With WC, we obtain for Ag₄TeSe₅ (I4/m) a volume of 21.0 Å³ per atom.